tetragonal titanium hafnium antimonide Ti₅HfSb₂ (No. 115) by LDA -> cell volume per atom 17.2 Å³ per atom
GaCl2I (P-1) by r2SCAN+D3(BJ) -> cell volume per atom 32.2 Å³ per atom